With GGA-PBEsol, we obtain for the (10-10) face of wurtzite InP (P63mc) (7.2 Å slab) a mean NN distance of 2.491 Å, a separation of the film's two opposite outermost atomic planes of 5.373 Å and a separation of the closest pair of atoms of 2.453 Å.

With PBE+D3(BJ), we obtain for an ultrathin sheet of Sc2SeTe2 (R3m) (3L) a mean NN distance of 2.774 Å, a distance between the outermost atomic planes of 26.16 Å and a mean spacing of neighbouring layers of 9.727 Å.